With ωB97M-V without VV10//ωB97X-D3(BJ), we obtain for gaseous YCl2(SH) (name: dichloro(sulfanyl)yttrium) (remark: not checked against measurements) a mean static electronic polarizability of 13.2 Å³. Calculations on gaseous CoF2Cl (name: chlorodifluorocobalt) with ωB97M-V without VV10//ωB97X-D3(BJ) (remark: not checked against measurements) yield a mean static electronic polarizability of 6.84 Å³. Calculations on gaseous InF3 (name: indium trifluoride) with ωB97M-V without VV10//ωB97X-D3(BJ) (remark: not checked against measurements) yield a mean static electronic polarizability of 4.49 Å³. With ωB97M-V without VV10//ωB97X-D3(BJ), we obtain for gaseous GeEt2 (name: diethylgermanium) (remark: not checked against measurements) a mean static electronic polarizability of 13.4 Å³. With ωB97M-V without VV10//ωB97X-D3(BJ), we obtain for gaseous YHEt2 (name: diethylhydridoyttrium) (remark: not checked against measurements) a mean static electronic polarizability of 14.7 Å³. With ωB97M-V without VV10//ωB97X-D3(BJ), we obtain for gaseous Ti(iPr)(OMe)3 (name: isopropyltrimethoxotitanium) (remark: not checked against measurements) a mean static electronic polarizability of 19.7 Å³. Calculations on gaseous NiI2 (name: nickel diiodide) with ωB97M-V without VV10//ωB97X-D3(BJ) (remark: not checked against measurements) yield a mean static electronic polarizability of 15.7 Å³. Calculations on gaseous SnF2Cl (name: chlorodifluorotin) with ωB97M-V without VV10//ωB97X-D3(BJ) (remark: not checked against measurements) yield a mean static electronic polarizability of 7.81 Å³. Calculations on gaseous As(OH) (name: hydroxoarsenic) with ωB97M-V without VV10//ωB97X-D3(BJ) (remark: not checked against measurements) yield a mean static electronic polarizability of 5.49 Å³. With ωB97M-V without VV10//ωB97X-D3(BJ), we obtain for gaseous BMe3(NMe3) (name: trimethyl(trimethylamine)boron) (remark: not checked against measurements) a mean static electronic polarizability of 15.1 Å³. With ωB97M-V without VV10//ωB97X-D3(BJ), we obtain for gaseous Se(OH) (name: hydroxoselenium) (remark: not checked against measurements) a mean static electronic polarizability of 4.94 Å³. With ωB97M-V without VV10//ωB97X-D3(BJ), we obtain for gaseous HfF4(thf) (name: tetrafluoro(tetrahydrofuran)hafnium) (remark: not checked against measurements) a mean static electronic polarizability of 12.6 Å³.